Computed values

r2SCAN+rVV10 predicts that CdZnSeS (space group P3m1) (metal: Zn) has a reduction potential vs. Zn of 0.10 V, a specific capacity for the first step of reduction by zinc of 186 mAh/g, an oxidation potential vs. Zn metal of 0.92 V and a specific capacity for zinc removal in the first oxidation step of 139 mAh/g.